First-principles data

- amorphous mixed oxide of indium, gallium and zinc in the atomic proportions 1:4:1, O atom (of a hydroxyl; neighbours Ga at 1.87 Å (which has 4 O), Ga at 2.15 Å (5 O), In at 2.34 Å (6 O); H at 0.995 Å; 1.0 Å from the defect) at interstitial H (charge +1; as a hydroxyl; nearest metals Ga at 2.2 Å, Zn at 2.4 Å, Ga at 2.7 Å, In at 2.8 Å and In at 2.9 Å), 1 eV broadening, energies calibrated against the measured ZnO peak: r2SCAN with half a core hole (remark: such values missed their lab check; a learned potential made the glass) onset of the O K-edge absorption (where the cross-section reaches 0.25 Mb) 534.25 eV, centroid of the O K-edge absorption (over 528 to 548 eV) 540.45 eV, peak energy of the O K-edge absorption (1st of 4 peaks) 536.5 eV, peak energy of the O K-edge absorption (2nd of 4 peaks) 539.0 eV, peak energy of the O K-edge absorption (3rd of 4 peaks) 541.4 eV, peak energy of the O K-edge absorption (4th of 4 peaks) 544.4 eV
- a-InZnO (In:Zn = 2:1), O atom (neighbours In at 2.14 Å (which has 5 O), In at 2.17 Å (6 O), In at 2.19 Å (5 O), In at 2.25 Å (5 O); 2.91 Å from the defect) at an O vacancy (charge +2; the missing O was bonded to 2 In and 2 Zn; nearest metals Zn at 2.0 Å, In at 2.2 Å, Zn at 2.3 Å, In at 2.4 Å and In at 3.6 Å), 1 eV broadening, energies calibrated against the measured ZnO peak: LAK with a full core hole on r2SCAN geometries (remark: such values missed their lab check; a learned potential made the glass; includes a lasting rearrangement of the glass) onset of the O K-edge absorption (where the cross-section reaches 0.25 Mb) 531.56 eV, centroid of the O K-edge absorption (over 528 to 548 eV) 538.27 eV, peak energy of the O K-edge absorption (1st of 4 peaks) 532.8 eV, peak energy of the O K-edge absorption (2nd of 4 peaks) 536.5 eV, peak energy of the O K-edge absorption (3rd of 4 peaks) 540.5 eV, peak energy of the O K-edge absorption (4th of 4 peaks) 544.2 eV
- reduced-density amorphous InGaZnO4 (ρ = 5.53 g cm⁻³), O atom (neighbours In at 2.10 Å (which has 5 O), In at 2.17 Å (5 O), In at 2.26 Å (6 O), In at 2.35 Å (6 O); 2.31 Å from the defect) at an O vacancy (charge +2; the missing O was bonded to 2 In and 2 Ga; nearest metals In at 2.3 Å, Ga at 2.5 Å, In at 2.6 Å, Ga at 3.0 Å and Ga at 3.3 Å), 1 eV broadening, energies calibrated against the measured ZnO peak: r2SCAN with half a core hole (remark: such values missed their lab check; a learned potential made the glass) onset of the O K-edge absorption (where the cross-section reaches 0.25 Mb) 531.58 eV, centroid of the O K-edge absorption (over 528 to 548 eV) 537.95 eV, peak energy of the O K-edge absorption (1st of 2 peaks) 533.5 eV, peak energy of the O K-edge absorption (2nd of 2 peaks) 538.1 eV
- amorphous mixed oxide of indium, gallium and zinc in the atomic proportions 3:1:1, O atom (neighbours Ga at 1.90 Å (which has 4 O), Zn at 2.01 Å (4 O), In at 2.17 Å (5 O), In at 2.28 Å (6 O)), quenched structure 6, no defects, broadening of 1 eV, energy axis shifted so the ZnO peak matches experiment: LAK with a full core hole on r2SCAN geometries (remark: such values missed their lab check; a learned potential made the glass) onset of the O K-edge absorption (where the cross-section reaches 0.25 Mb) 532.34 eV, centroid of the O K-edge absorption (over 528 to 548 eV) 538.56 eV, peak energy of the O K-edge absorption (1st of 2 peaks) 534.3 eV, peak energy of the O K-edge absorption (2nd of 2 peaks) 537.9 eV
- amorphous In-Ga-Zn oxide (In:Ga:Zn = 3:2:1), O atom (neighbours Ga at 1.87 Å (which has 5 O), Zn at 2.02 Å (4 O), Zn at 2.03 Å (5 O), In at 2.20 Å (6 O)), defect-free, quenched sample 1, 1 eV broadening, energy scale calibrated to ZnO's measured peak: LAK with a full core hole on r2SCAN geometries (remark: such values missed their lab check; a learned potential made the glass) onset of the O K-edge absorption (where the cross-section reaches 0.25 Mb) 532.41 eV, centroid of the O K-edge absorption (over 528 to 548 eV) 538.74 eV, peak energy of the O K-edge absorption (1st of 4 peaks) 534.3 eV, peak energy of the O K-edge absorption (2nd of 4 peaks) 536.0 eV, peak energy of the O K-edge absorption (3rd of 4 peaks) 538.3 eV, peak energy of the O K-edge absorption (4th of 4 peaks) 544.2 eV
- amorphous In-Ga-Zn oxide (In:Ga:Zn = 1:1:4), O atom (neighbours Ga at 1.82 Å (which has 4 O), Zn at 1.90 Å (3 O), Zn at 1.95 Å (4 O); 3.13 Å from the defect) at an O vacancy (charge 0; the missing O was bonded to 3 Zn; nearest metals Zn at 1.6 Å, Zn at 1.7 Å, Zn at 2.1 Å, Zn at 3.0 Å and Zn at 3.0 Å), 1 eV broadening, energy scale calibrated to ZnO's measured peak: r2SCAN with half a core hole (remark: such values missed their lab check; a learned potential made the glass) onset of the O K-edge absorption (where the cross-section reaches 0.25 Mb) 531.46 eV, centroid of the O K-edge absorption (over 528 to 548 eV) 538.94 eV, peak energy of the O K-edge absorption (1st of 3 peaks) 536.8 eV, peak energy of the O K-edge absorption (2nd of 3 peaks) 539.5 eV, peak energy of the O K-edge absorption (3rd of 3 peaks) 542.3 eV
- a-InGaO (In:Ga = 2:1), O atom (neighbours Ga at 1.84 Å (which has 4 O), In at 2.10 Å (5 O), In at 2.11 Å (5 O)), quenched structure 8, no defects, broadening of 1 eV, energy axis shifted so the ZnO peak matches experiment: LAK with a full core hole on r2SCAN geometries (remark: such values missed their lab check; a learned potential made the glass) onset of the O K-edge absorption (where the cross-section reaches 0.25 Mb) 532.12 eV, centroid of the O K-edge absorption (over 528 to 548 eV) 538.36 eV, peak energy of the O K-edge absorption (1st of 3 peaks) 533.9 eV, peak energy of the O K-edge absorption (2nd of 3 peaks) 535.3 eV, peak energy of the O K-edge absorption (3rd of 3 peaks) 543.2 eV
- amorphous Ga-Zn oxide (Ga:Zn = 1:2), O atom (neighbours Ga at 1.83 Å (which has 4 O), Zn at 1.90 Å (3 O), Zn at 2.01 Å (4 O); 2.82 Å from the defect) at an O vacancy (charge 0; the missing O was bonded to 1 Ga and 3 Zn; nearest metals Zn at 1.5 Å, Ga at 1.7 Å, Zn at 2.0 Å, Zn at 3.1 Å and Zn at 3.2 Å), 1 eV broadening, energy scale calibrated to ZnO's measured peak: r2SCAN with half a core hole (remark: such values missed their lab check; a learned potential made the glass) onset of the O K-edge absorption (where the cross-section reaches 0.25 Mb) 531.32 eV, centroid of the O K-edge absorption (over 528 to 548 eV) 539.17 eV, peak energy of the O K-edge absorption (1st of 5 peaks) 535.5 eV, peak energy of the O K-edge absorption (2nd of 5 peaks) 537.7 eV, peak energy of the O K-edge absorption (3rd of 5 peaks) 540.4 eV, peak energy of the O K-edge absorption (4th of 5 peaks) 542.9 eV
- a-InZnO (In:Zn = 1:2), O atom (neighbours In at 2.06 Å (which has 5 O), In at 2.08 Å (4 O), In at 2.09 Å (5 O)), quenched structure 2, no defects, broadening of 1 eV, energy axis shifted so the ZnO peak matches experiment: LAK with a full core hole on r2SCAN geometries (remark: such values missed their lab check; a learned potential made the glass) onset of the O K-edge absorption (where the cross-section reaches 0.25 Mb) 531.54 eV, centroid of the O K-edge absorption (over 528 to 548 eV) 538.16 eV, peak energy of the O K-edge absorption (1st of 3 peaks) 533.2 eV, peak energy of the O K-edge absorption (2nd of 3 peaks) 537.1 eV, peak energy of the O K-edge absorption (3rd of 3 peaks) 544.7 eV
- In2O3 in the amorphous phase, O atom (neighbours In at 2.16 Å (which has 5 O), In at 2.17 Å (5 O), In at 2.21 Å (5 O), In at 2.22 Å (6 O)), quenched structure 6, no defects, broadening of 1 eV, energy axis shifted so the ZnO peak matches experiment: r2SCAN with a full core hole (remark: such values missed their lab check; a learned potential made the glass) onset of the O K-edge absorption (where the cross-section reaches 0.25 Mb) 531.85 eV, centroid of the O K-edge absorption (over 528 to 548 eV) 538.04 eV, peak energy of the O K-edge absorption (1st of 4 peaks) 533.5 eV, peak energy of the O K-edge absorption (2nd of 4 peaks) 536.6 eV, peak energy of the O K-edge absorption (3rd of 4 peaks) 539.0 eV, peak energy of the O K-edge absorption (4th of 4 peaks) 543.9 eV
- amorphous mixed oxide of indium, gallium and zinc in the atomic proportions 2:1:2, O atom (neighbours Zn at 2.01 Å (which has 4 O), In at 2.03 Å (4 O), In at 2.10 Å (5 O)), quenched structure 6, no defects, broadening of 1 eV, energy axis shifted so the ZnO peak matches experiment: r2SCAN with half a core hole (remark: such values missed their lab check; a learned potential made the glass) onset of the O K-edge absorption (where the cross-section reaches 0.25 Mb) 530.88 eV, centroid of the O K-edge absorption (over 528 to 548 eV) 538.49 eV, peak energy of the O K-edge absorption (1st of 5 peaks) 532.8 eV, peak energy of the O K-edge absorption (2nd of 5 peaks) 536.5 eV, peak energy of the O K-edge absorption (3rd of 5 peaks) 538.1 eV, peak energy of the O K-edge absorption (4th of 5 peaks) 543.3 eV
- a-GaZnO (Ga:Zn = 5:1), mean spectrum of 8 random O atoms, quenched structure 6, no defects, broadening of 1 eV, energy axis shifted so the ZnO peak matches experiment: r2SCAN with half a core hole (remark: such values missed their lab check; a learned potential made the glass) onset of the O K-edge absorption (where the cross-section reaches 0.25 Mb) 532.71 eV, centroid of the O K-edge absorption (over 528 to 548 eV) 539.28 eV, peak energy of the O K-edge absorption (the only peak) 535.2 eV